Calculated properties

DFT (PBEsol) run on SrCa5Te6 in C2/m finished: hole conductivity effective mass (directional harmonic mean) = 0.306 m_0
r2SCAN meta-GGA run on Ag2YGaGeO6 in C2, at 6 GPa finished: hole conductivity effective mass (directional harmonic mean) = 2.384 m_0
PBEsol+D3(BJ) run on C3H5AuFN in P2_1/m (remark: doubtful) finished: hole conductivity effective mass (directional harmonic mean) = 2.540 m_0
TASK run on LiHfCoGe in F-43m finished: hole conductivity effective mass (directional harmonic mean) = 1.100 m_0
DFT (PBEsol) run on K5AgO2Se in P4/mmm, +2% axial strain along [001] at fixed cross-section (remark: doubtful) finished: hole conductivity effective mass (directional harmonic mean) = 2.164 m_0
DFT (PBEsol) run on thoreaulite (Ta2SnO6), (010) plane strained biaxially by -4.5% finished: hole conductivity effective mass (directional harmonic mean) = 0.913 m_0, strain energy = 33.08 meV/atom, half-trace of the in-plane stress tensor (compression negative) = -9.402 GPa
SCAN run on Cs2SnCl2At2 in I4/mmm, under an applied pressure of 1 GPa finished: hole conductivity effective mass (directional harmonic mean) = 0.293 m_0
DFT (PBEsol) run on Ca2Lu2O5 in P4/mmm (remark: doubtful) finished: hole conductivity effective mass (directional harmonic mean) = 1.756 m_0
TASK run on InS in Pnnm, under uniaxial strain of +0.5% in the [001] direction finished: hole conductivity effective mass (directional harmonic mean) = 0.788 m_0
r2SCAN meta-GGA run on Mg2PbZn2Te5 in I-4m2, in the Mg2CdZn2Te5 lattice finished: hole conductivity effective mass (directional harmonic mean) = 0.869 m_0
TASK run on Na2LiSbS4 in I-4, on the lattice of Na2LiSbSe4 finished: hole conductivity effective mass (directional harmonic mean) = 1.594 m_0
r2SCAN meta-GGA run on wurtzite MgTe, -4.5% axial strain along [11-20] at fixed cross-section finished: hole conductivity effective mass (directional harmonic mean) = 0.545 m_0, strain energy = 12.67 meV/atom, stress along the uniaxial loading direction (positive for tension) = -2.762 GPa
DFT-LDA run on C7H7NO2Te4 in P21/c finished: hole conductivity effective mass (directional harmonic mean) = 1.462 m_0
rVV10 run on CF4 phase II, under an applied pressure of 3 GPa (remark: doubtful) finished: hole conductivity effective mass (directional harmonic mean) = 5.901 m_0
PBEsol+D3(BJ) run on BaSr3O3 in Imm2, (001) plane strained biaxially by -0.5% finished: hole conductivity effective mass (directional harmonic mean) = 0.547 m_0
TASK run on NaC9H7O7 in P-1, -1.5% axial strain along [001] at fixed cross-section (remark: doubtful) finished: hole conductivity effective mass (directional harmonic mean) = 2.967 m_0
vdW-DF-cx run on C14H8S6 in P2_1/c, under an applied pressure of 4 GPa finished: hole conductivity effective mass (directional harmonic mean) = 1.693 m_0
DFT (PBEsol) run on K4ThSe4 in C2/m (remark: doubtful) finished: hole conductivity effective mass (directional harmonic mean) = 1.374 m_0
r2SCAN meta-GGA run on Na2GeSSe2 in Cmc21 finished: hole conductivity effective mass (directional harmonic mean) = 1.141 m_0, median optical excitation energy = 6.239 eV
DFT (PBEsol) run on PbZn3Te4 in R3m finished: hole conductivity effective mass (directional harmonic mean) = 0.412 m_0
rVV10 run on C3H9ClSi in P21/m, +3% biaxial strain in the (100) plane (remark: doubtful) finished: hole conductivity effective mass (directional harmonic mean) = 2.126 m_0
rSCAN run on K2MgC2O6 in R-3m (remark: doubtful) finished: hole conductivity effective mass (directional harmonic mean) = 1.764 m_0
HSE06+D3(BJ) run on ScOBr in Pmmn (remark: doubtful) finished: hole conductivity effective mass (directional harmonic mean) = 1.517 m_0
GLLB-SC run on SrSe in Pm-3m, in the BaSe lattice finished: hole conductivity effective mass (directional harmonic mean) = 0.508 m_0
DFT-LDA run on BaZrTi2O7 in C2 (remark: doubtful) finished: hole conductivity effective mass (directional harmonic mean) = 3.211 m_0
r2SCAN meta-GGA run on KTlAu2I4 in I222, -1.2% biaxial strain in the (010) plane finished: hole conductivity effective mass (directional harmonic mean) = 2.351 m_0, strain energy = 0.607 meV/atom, half-trace of the in-plane stress tensor (compression negative) = -0.191 GPa
r2SCAN+D3(BJ) run on C10H8ClNO2S in P-1 (remark: doubtful) finished: hole conductivity effective mass (directional harmonic mean) = 5.370 m_0
DFT (PBEsol) run on magnesite (MgCO3) in R-3c finished: hole conductivity effective mass (directional harmonic mean) = 2.935 m_0
DFT-LDA run on BeCdHgTe3 in P3m1 finished: hole conductivity effective mass (directional harmonic mean) = 0.137 m_0
GLLB-SC run on spinel CdGa2O4 in Fd-3m, at 4 GPa (remark: doubtful) finished: hole conductivity effective mass (directional harmonic mean) = 1.800 m_0
rev-vdW-DF2 run on Au2WS4 in I-42m finished: hole conductivity effective mass (directional harmonic mean) = 0.614 m_0, arithmetic mean of the Voigt and Reuss shear moduli = 19.29 GPa, E_Hill = 47.88 GPa, elastic stiffness coefficient c11 = 111.4 GPa, elastic stiffness coefficient c12 = 19.50 GPa
DFT (PBEsol) run on KMg3CdP3 in Pmm2 (remark: doubtful) finished: hole conductivity effective mass (directional harmonic mean) = 0.578 m_0